DFT results

## a-InGaZnO (In:Ga:Zn = 4:2:3), O atom (neighbours Ga at 1.86 Å (which has 4 O), Zn at 1.92 Å (4 O), Zn at 2.05 Å (5 O); 2.64 Å from the defect) at an O vacancy with one H 2.7 Å away (charge -1; as H on metal; the missing O was bonded to 1 In, 1 Ga and 1 Zn; the metals nearest to the vacant site are Zn at 1.8 Å, In at 1.8 Å, In at 2.8 Å, In at 2.9 Å and Ga at 3.1 Å)
HSE06 on r²SCAN geometries results
remark: such values missed their lab check; a learned potential made the glass; metals trap two of the electrons, and in HSE06 such forms are almost never as stable as charge +1; the sign means little, as η is near 1
¹⁷O quadrupole coupling C_Q (eQV_zz/h): 5.50 MHz
ηQ: 0.91

## BN (boron nitride) (F-43m), boron antisite on the nitrogen site (B_N), charge +3, spin 1/2, about C1 symmetry, nucleus: B with 3 N at 1.48 to 1.60 Å and 1 B at 1.67 Å, 1.67 Å from the atom with the most spin
r²SCAN on HSE06 geometries results
remark: this charge is never the stable one; the sign means little, as η is near 1
boron-11 quadrupole coupling constant (QCC): 1.74 MHz

## reaction chd* → cyclo[CH2CHCHCHCHCH]* + H* on Rh(111) precovered with 1.9 (Cp) per nm², 1.57 nm² cell, chd: 1,3-cyclohexadiene
rev-vdW-DF2 results
C–H distance in the transition state, breaking bond: 1.29 Å
rigid-slab imaginary frequency at the first-order saddle point, given as a positive number: 90 cm⁻¹
net adsorbate charge at the transition state from Bader analysis: -0.18 e
zero-point energy correction to the forward activation energy: -0.10 eV

## alpha-aluminum(III) oxide, magnesium-silicon pair (Mg_Al–Si_Al), charge -1, spin 1/2, about C1 symmetry, nucleus: O with 1 Si at 1.74 Å and 3 Al at 1.87 to 2.12 Å, 1.74 Å from the atom with the most spin
DD-PBE0 on HSE06 geometries results
remark: this charge is never the stable one
¹⁷O hyperfine coupling (Axx + Ayy + Azz)/3: -102 MHz
anisotropic ¹⁷O hyperfine coupling constant b (A∥ = a + 2b): -8.33 MHz
oxygen-17 quadrupole coupling constant (QCC): -3.11 MHz
net spin within the atom's Voronoi cell: 0.055 electrons

## SiO2/Si(001) interface with B substituting the Si of a dangling bond backed by two Si and one O, z = 1.3 Å into Si, with z = 0 at interface 1
r²SCAN results
remark: one site in one model; shallow levels aren't counted
stable charge q for EV ≤ EF ≤ EC of Si: 0.00 e

## bare Cu(111), S atom (bonded to C and S, and to Cu of the surface; one of 2 alike) of intact adsorbed Me2S2, coverage 1.14 per nm²
PBEsol ΔSCF on r²SCAN+rVV10 geometries results
remark: not checked against measurements; at best metastable, as a reacted form is lower
core-level S 2p3/2 binding-energy shift (relative to S bonded to C and S in gaseous Me2S2, after adding the adsorbate-free surface's work function): -0.86 eV

## amorphous Ta2O5 with 4.7 OH per nm², reaction O-H* + O-Zr(C5H5)(NMe2)2* → (O)2Zr(C5H5)(NMe2)* + HNMe2 (later ligand exchange; following O-H* + ZrCp(NMe2)3 → O-Zr(C5H5)(NMe2)2* + HNMe2; the grafted Zr is bonded to one O of the surface; one surface proton has also moved), 1.27 nm² cell
rev-vdW-DF2//r²SCAN+rVV10 results
remark: r2SCAN+rVV10 missed its lab check on barriers; a higher saddle may lie on the way; one patch of a glass that a learned potential made; the forward barrier counts from a state in which a bond has already changed; the saddle covers only a later part of the step; the saddle may be that of another motion; the starting surface has a lower form
Ea (relative to the path's starting point): 0.20 eV
overall energy barrier including desorption (largest rise from any state to a later one): 0.77 eV

## amorphous phase of Ru36Ta24N40, amorphized by a melt-quench cycle
r²SCAN on PBEsol geometries results
remark: its elements have begun to separate, so it may depend on the cell's size; a learned potential made the glass
total DOS per atom at the Fermi energy: 0.45 states/(eV atom)

## zinc-blende SiGe (F-43m), vacancy of Ge next to interstitial O, an ordered alloy, net spin 1 μB at charge -1 and 0 μB at charge -2
r²SCAN results
remark: the same atoms are lower as another defect; such values missed their lab check
luminescence band width at 0 K for capture of a hole by the defect with charge -2: 0.09 eV

## OH-terminated α-cristobalite SiO2(101) with 4.9 OH nm⁻² as single silanols, reaction O-GaEt2* + N2H4 → O-GaEt(NHNH2)* + C2H6 (co-reactant's ligand exchange; following O-H* + GaEt3 → O-GaEt2* + C2H6; the grafted Ga is bonded to one O and one OH of the surface), 1.63 nm² supercell
r²SCAN+rVV10 results
remark: not checked against measurements; includes a rearrangement of the surface
reactant adsorption energy (negative if bound): -1.18 eV

## a single Bi adatom at an A step (with a square microfacet) of Ti(0001)
GGA-PBEsol results
remark: the same calculation in r2SCAN+rVV10 missed its lab check on barriers
hopping activation energy on the upper side of the step, on the terrace: 0.028 eV
hopping activation energy along the base of the step: 0.202 eV
step-edge crossing barrier for a downward hop, referenced to the adatom at the upper edge: 0.952 eV
ES barrier for descent by hopping, E_saddle(step) − E_saddle(terrace): 0.964 eV
exchange barrier for interlayer transport down the step, measured from the upper-edge site: 0.080 eV
step-edge (Ehrlich–Schwoebel) barrier for interlayer exchange, descent saddle minus terrace saddle: 0.092 eV

## a-In-Zn-O (cation ratio In:Zn = 1:2), O atom (bonded to 2 In and 2 Zn at 1.94 to 2.17 Å), quenched sample no. 3, free of defects
HSE06 on r²SCAN geometries results
remark: such values missed their lab check; a learned potential made the glass
¹⁷O quadrupole coupling C_Q (eQV_zz/h): -1.78 MHz